Simulation summary

We ran DFT (r2SCAN) on the strontium scandium titanium oxide Sr<sub>3</sub>ScTi<sub>2</sub>O<sub>9</sub> (space group P-3m1, No. 164) and found that its V<sub>zz</sub>(Sc) is -0.50 ×10²¹ V/m², its quadrupole asymmetry parameter for scandium is 0.00, its magnitude of C<sub>Q</sub>(Sc) is 2.64 MHz, its highest nuclear quadrupole resonance frequency of scandium is 0.565 MHz, its V<sub>zz</sub>(Ti) is 0.28 ×10²¹ V/m² and its quadrupole asymmetry parameter for titanium is 0.00.